Simulation summary

Calculations on Mo2SSe2Te (space group P3m1) (2 GPa) with rSCAN yield a calculated band gap of 0.4 eV.

With revTPSS, we obtain for CaCd5O6 (space group P-62m) (remark: doubtful: the gap is so narrow that the bands may be crossed or inverted) a calculated band gap of 0.1 eV.